| crystal | system | method | remark | net number of unpaired spins (1.4 Å apart) | net number of unpaired spins (1.5 Å apart) | net number of unpaired spins (1.6 Å apart) | net number of unpaired spins (1.8 Å apart) |
|---|---|---|---|---|---|---|---|
| an isolated pair of neutral P and Re atoms | lowest electronic state found, spin-unrestricted | scalar-relativistic PBE0 | unlike r2SCAN's | 2 | 2 | 2 | 2 |